DFT results

| Formula | Symmetry | Functional | Remark | Result |
|---|---|---|---|---|
| monoclinic PtZnSr2O6 | C2/m | HSE | - | calculated bandgap energy 0.5 eV |
| tetragonal Pd4YCa3 | P4/mmm | r²SCAN | - | 11 component of the elastic stiffness tensor in Voigt notation 106 GPa; 12 component of the elastic stiffness tensor in Voigt notation 49.7 GPa; 13 component of the elastic stiffness tensor in Voigt notation 43.2 GPa; 33 component of the elastic stiffness tensor in Voigt notation 99.8 GPa; 44 component of the elastic stiffness tensor in Voigt notation 26.4 GPa; 66 component of the elastic stiffness tensor in Voigt notation 29.0 GPa |
| hexagonal TaInS2 | P63/mmc | r²SCAN | - | density of states at the Fermi level 0.35 per eV per atom |
| KGd(SO4)2 | P-1 | r²SCAN | - | S 3p orbital occupancy per atom 1.2; centroid of the occupied S 3p PDOS (E_VBM = 0) -6.13 eV; O 2p orbital occupancy per atom 4.9; centroid of the occupied O 2p PDOS (E_VBM = 0) -2.76 eV |
| ZnSb2O3Cl2 | Pnma | r2SCAN+rVV10 | - | d_NN(Sb–O) 1.95 Å; d_NN(Zn–O) 2.05 Å; d_NN(Zn–Cl) 2.24 Å |
| orthorhombic PtIr2V3 | Imma | r²SCAN | - | d_NN(V–Ir) 2.64 Å; d_NN(V–Pt) 2.69 Å |
| monoclinic C9H4FeN2O4 | P21/c | r2SCAN+rVV10 | - | ratio of bulk to shear moduli (K/G) 2.66; longitudinal wave velocity 4.87 km/s; shear-wave speed c_s 2.44 km/s; average sound speed v_avg 2.73 km/s; Θ_D 382 K; κ_min 1.2 W/m-K |
| monoclinic GeIrTe4 | C2/m | r2SCAN+rVV10 | - | L* value 79; CIELAB a* (+ red, − green) 2; color parameter b* 3; chroma in the CIE L*a*b* colour space 3 |
| monoclinic CuBiBaTe3 | P21/m | r2SCAN+rVV10 | - | enthalpy of formation -0.8 eV/atom |
| tetragonal Ga2ZnMn3 | P4/mmm | r²SCAN | - | mean atoms-in-molecules (AIM) charge on Mn 0.34 e; mean atoms-in-molecules (AIM) charge on Zn -0.32 e; mean atoms-in-molecules (AIM) charge on Ga -0.35 e |
| monoclinic KSeCN | P21/c | r2SCAN+rVV10 | - | electric field gradient (EFG) V_zz at nitrogen nuclei -5.41 ×10²¹ V/m²; EFG asymmetry (N) 0.09; absolute value of the nuclear quadrupole coupling constant of nitrogen 2.68 MHz; highest nuclear quadrupole resonance frequency of nitrogen 2.06 MHz; electric field gradient (EFG) V_zz at selenium nuclei 57.5 ×10²¹ V/m²; EFG asymmetry (Se) 0.05 |
| orthorhombic Cu2GeTe2Se | Cmc21 | r2SCAN+rVV10 | - | calculated bandgap energy 0.0 eV |
| Am2Zr2O7 | Fd-3m | r²SCAN | - | magnetization M 1.1 μB/atom |
| orthorhombic Sn2SrSe3 | Pmc21 | r2SCAN+rVV10 | - | m_e* 0.23 m0 |
| monoclinic C14H9ClN4O2 | P21 | HSE | - | calculated bandgap energy 3.0 eV |
| orthorhombic AlGa2Ru3 | Cmmm | r²SCAN | - | mean atoms-in-molecules (AIM) charge on Ru -1.04 e; mean atoms-in-molecules (AIM) charge on Ga 0.52 e; mean atoms-in-molecules (AIM) charge on Al 2.07 e |
| tetragonal MnCs2Br5 | P4/mmm | r2SCAN+U+rVV10 | - | electron effective mass in the ab plane 5.1 m0 |
| rhombohedral Ga3Y4 | R-3 | r²SCAN | - | mean atomic volume 24 A^3/atom |
| monoclinic AuAg2Ca6N | P21/c | r²SCAN | - | mean atomic volume 27 A^3/atom |
| trigonal IrNiKBr6 | P312 | r2SCAN+U+rVV10 | - | electric field gradient (EFG) V_zz at potassium nuclei -1.47 ×10²¹ V/m²; EFG asymmetry (K) 0.00; absolute value of the nuclear quadrupole coupling constant of potassium 2.14 MHz; highest nuclear quadrupole resonance frequency of potassium 1.07 MHz; electric field gradient (EFG) V_zz at nickel nuclei 0.60 ×10²¹ V/m²; EFG asymmetry (Ni) 0.00 |
| Ba3Bi2Te2S4 | R-3m | r2SCAN+rVV10 | - | enthalpy of formation -1.5 eV/atom |
| La2Pd5Zn5 | Pmmm | r²SCAN | - | plasma energy ħω_p 4.54 eV; RMS Fermi velocity 5.13 ×10⁵ m/s; resistivity–mean free path product (ρλ) 13.6 ×10⁻¹⁶ Ω m²; min. plasma freq. 3.58 eV; largest principal value of ω_p 5.92 eV; ρλ along the most favorable axis 8.28 ×10⁻¹⁶ Ω m² |
| rhombohedral Ti8C4N | R-3m | r²SCAN | - | absorption cross section per particle volume (C_abs/V) for a small sphere immersed in water, 400 to 700 nm 15 μm²/μm³; absorption cross section per particle volume (C_abs/V) for a small sphere immersed in water, 700 to 1350 nm 6.0 μm²/μm³ |
| Rb2KCuF6 | I4/m | r²SCAN | - | DOS effective mass m_d* of the conduction band 29 m0; effective conduction band density of states (300 K) 3.9e+21 cm^-3; energy of the next same-spin conduction band above the lowest conduction band 0.01 eV; density of states effective mass of holes 36 m0; N_v at room temperature 5.5e+21 cm^-3; energy separation to the next valence band of the same spin 0.00 eV |
| monoclinic LaAs3 | C2/m | r²SCAN | - | electric field gradient (EFG) V_zz at lanthanum nuclei -3.38 ×10²¹ V/m²; EFG asymmetry (La) 0.76; absolute value of the nuclear quadrupole coupling constant of lanthanum 16.9 MHz; highest nuclear quadrupole resonance frequency of lanthanum 3.39 MHz |
| Y2NiRhB2N2 | P-4m2 | r²SCAN | metallic, and in good metals electrons carry most of the heat | ratio of bulk to shear moduli (K/G) 1.91; longitudinal wave velocity 7.08 km/s; shear-wave speed c_s 3.93 km/s; average sound speed v_avg 4.38 km/s; Θ_D 571 K; κ_min 1.6 W/m-K |
| rhombohedral AuBa2At | R-3m | HSE | - | calculated E_g (with SOC) 0.21 eV |
| tetragonal NbTi2Si2 | P4/mbm | r²SCAN | - | product of resistivity and electron mean free path along the least favourable axis 20.7 ×10⁻¹⁶ Ω m² |
| monoclinic InCs6P3 | P21/m | r2SCAN+rVV10 | - | electric field gradient (EFG) V_zz at indium nuclei 25.9 ×10²¹ V/m²; EFG asymmetry (In) 0.10; absolute value of the nuclear quadrupole coupling constant of indium 483 MHz; highest nuclear quadrupole resonance frequency of indium 80.4 MHz |
| triclinic C6H7NO2 | P-1 | r2SCAN+rVV10 | - | C 2p orbital occupancy per atom 2.7; centroid of the occupied C 2p PDOS (E_VBM = 0) -4.67 eV; H 1s orbital occupancy per atom 0.6; centroid of the occupied H 1s PDOS (E_VBM = 0) -5.63 eV; O 2p orbital occupancy per atom 4.8; centroid of the occupied O 2p PDOS (E_VBM = 0) -3.24 eV |
| trigonal CsVS2O8 | P-3 | r2SCAN+U | - | m_h* (ab plane) 3.8 m0 |
| monoclinic CoLa3Ge | P21/m | r²SCAN | - | R at λ = 450 nm 52 %; R at λ = 550 nm 52 %; R at λ = 633 nm 51 %; R at λ = 650 nm 51 % |